Computed values

1. magnesium palladium sulfide (MgPd5S) [#123]: r²SCAN Pd 4d contribution to N(E_F) in states per eV per Pd atom 0.30, S 3p contribution to N(E_F) in states per eV per S atom 0.47